First-principles data

Within r²SCAN, the magnesium copper oxide MgCuO2 (P4/mmm, #123) is found to have a density of states N(E) averaged over approximately E_F ± 0.2 eV of 0.172 states/eV per atom and a Fermi velocity averaged over the Fermi surface of 6.614 10⁵ m/s.
the calcium rhodium nickel germanide Ca2RhNiGe2 (P-4m2, #115) was studied in GGA-PBEsol, where its density of states N(E) averaged over approximately E_F ± 0.2 eV equals 0.883 states/eV per atom, its polycrystalline shear modulus in the Voigt-Reuss-Hill approximation equals 21.57 GPa, its Young's modulus (Voigt–Reuss–Hill average) equals 58.04 GPa, its second-order elastic constant C11 equals 103.6 GPa, its second-order elastic constant C12 equals 21.20 GPa and its second-order elastic constant C13 equals 60.68 GPa.
ScTiPd4Al2 intermetallic (P4/mmm, #123) was studied in HSE, where its density of states N(E) averaged over approximately E_F ± 0.2 eV equals 0.395 states/eV per atom.
Sc2TiPt3 intermetallic (Immm, #71) was studied in AM05, where its density of states N(E) averaged over approximately E_F ± 0.2 eV equals 0.556 states/eV per atom.
Within r²SCAN, SrMg2InZn (I4mm) (on the lattice of SrMg2InSn) is found to have a density of states N(E) averaged over approximately E_F ± 0.2 eV of 0.608 states/eV per atom, an intraband plasma frequency ω_p (isotropic average) of 5.710 eV, an in-plane Drude plasma frequency of 5.508 eV, a free-carrier plasma energy in the c direction of 6.092 eV, a direction-averaged ρλ of 11.59 10⁻¹⁶ Ω m² and a ρ_0λ within the basal plane of 11.54 10⁻¹⁶ Ω m².
Within OFR2, La2PdAl6 intermetallic (P-3m1, #164) is found to have a density of states N(E) averaged over approximately E_F ± 0.2 eV of 0.594 states/eV per atom.
Within r²SCAN, TaCoCuAl intermetallic (Pmm2, #25) is found to have a density of states N(E) averaged over approximately E_F ± 0.2 eV of 0.594 states/eV per atom, a Fermi velocity averaged over the Fermi surface of 3.551 10⁵ m/s, an intraband plasma frequency ω_p (isotropic average) of 4.500 eV and a direction-averaged ρλ of 10.81 10⁻¹⁶ Ω m².
Within LAK, Hf2CB (I41/amd, #141) is found to have a density of states N(E) averaged over approximately E_F ± 0.2 eV of 0.322 states/eV per atom.
Within r²SCAN, NiCu2Al intermetallic (I4/mmm, #139) is found to have a density of states N(E) averaged over approximately E_F ± 0.2 eV of 0.402 states/eV per atom, a Fermi velocity averaged over the Fermi surface of 7.388 10⁵ m/s, an intraband plasma frequency ω_p (isotropic average) of 7.330 eV, an in-plane Drude plasma frequency of 7.332 eV, a free-carrier plasma energy in the c direction of 7.326 eV and a direction-averaged ρλ of 7.123 10⁻¹⁶ Ω m².
the scandium copper germanide ScCuGe (P-62m, #189) was studied in DFT-LDA, where its density of states N(E) averaged over approximately E_F ± 0.2 eV equals 0.176 states/eV per atom.
δ-WN (P-6m2) (+2% biaxial strain in the (10-10) plane) was studied in GGA-PBEsol, where its density of states N(E) averaged over approximately E_F ± 0.2 eV equals 0.528 states/eV per atom, its Fermi velocity averaged over the Fermi surface equals 6.986 10⁵ m/s, its energy difference ΔE with respect to the unstrained lattice equals 20.29 meV/atom and its average in-plane stress (tensile positive) equals 15.36 GPa.
Pd4CuAl3 intermetallic (P4/mmm, #123) was studied in GGA-PBEsol, where its density of states N(E) averaged over approximately E_F ± 0.2 eV equals 0.360 states/eV per atom.